Computed values

A (1 0 0)-oriented surface of orthorhombic ordered GaAl₂O₅ (space group Pnnm) was studied in r2SCAN meta-GGA, where its ionisation energy equals 7.37 eV. Within r2SCAN meta-GGA, a (101̄0)-oriented surface of hexagonal Ga(IO₃)₃ (space group P6₃) is found to have an ionisation energy of 7.82 eV. A (0 1 0)-oriented surface of orthorhombic ordered ZnSn₀.₅Si₀.₅N₂ (space group Pmn2₁) was studied in r2SCAN+rVV10, where its ionisation energy equals 5.43 eV. A (1 1 0)-oriented surface of tetragonal Ag₂ZnIn₂S₅ (space group I4̄2d) was studied in r2SCAN meta-GGA, where its ionisation energy equals 6.06 eV.